First-principles data

YSCl (No. 59); HSE06; computed least direct gap: 3.90 eV; computed band gap with spin-orbit coupling: 3.88 eV
Er<sub>2</sub>S<sub>3</sub> (No. 62); r2SCAN; nearest neighbours (Er–S): 2.71 Å
Ba<sub>2</sub>AuIn<sub>3</sub>Sn<sub>4</sub> (No. 115); r2SCAN; electrons per atom (filled shells, In 5p): 2.2; band centre from the Fermi level (filled shells, In 5p): -3.66 eV; electrons per atom (filled shells, Sn 5s): 1.5; band centre from the Fermi level (filled shells, Sn 5s): -7.39 eV; electrons per atom (filled shells, Sn 5p): 2.9; band centre from the Fermi level (filled shells, Sn 5p): -2.86 eV
C<sub>10</sub>H<sub>16</sub>N<sub>6</sub>O<sub>6</sub> (No. 14); r2SCAN+rVV10; formation energy: -0.22 eV/atom
YCuMgSe<sub>3</sub> (No. 11); r2SCAN; field gradient Vzz (Mg): -0.47 ×10²¹ V/m²; field gradient's asymmetry (Mg): 0.08; quadrupole coupling size (Mg): 2.26 MHz; highest NQR line (Mg): 0.677 MHz
Sr<sub>4</sub>GeSe<sub>5</sub> (No. 79); r2SCAN+SOC; r2SCAN gap with the coupling: 2.61 eV
Cs<sub>2</sub>Co<sub>3</sub>F<sub>8</sub> (No. 12); r2SCAN+U; effective density of valence states at 300 K: 2.5e+20 per cm³; distance to the next valence band of its spin: 0.08 eV; distance to the valence top of the other spin: 0.70 eV
TiTa<sub>4</sub>Mn<sub>5</sub> (No. 123); r2SCAN; site moments (Ti): -0.15 μB
HfRhPdAl (F-43m); r2SCAN; absorption of a small sphere in water (400 to 700 nm): 16 μm²/μm³; absorption of a small sphere in water (700 to 1350 nm): 8.3 μm²/μm³
RbYZnS3 (Cmcm); r2SCAN+rVV10 shifted to the HSE06 gap; refractive index at long wavelengths: 2.15; electronic permittivity: 4.64; refractive index at 589 nm: 2.24; birefringence at long wavelengths: 0.103; birefringence at 589 nm: 0.122; Abbe number: 18
thoreaulite (SnTa<sub>2</sub>O<sub>6</sub>); r2SCAN; electrons per atom (filled shells, Sn 5s): 1.7; band centre from the valence band top (filled shells, Sn 5s): -3.66 eV; electrons per atom (filled shells, Sn 5p): 1.0; band centre from the valence band top (filled shells, Sn 5p): -3.44 eV; electrons per atom (filled shells, Ta 5d): 2.3; band centre from the valence band top (filled shells, Ta 5d): -5.07 eV
Ba<sub>4</sub>EuPd<sub>3</sub>O<sub>12</sub> (No. 12); r2SCAN; volume: 14.9 Å³/atom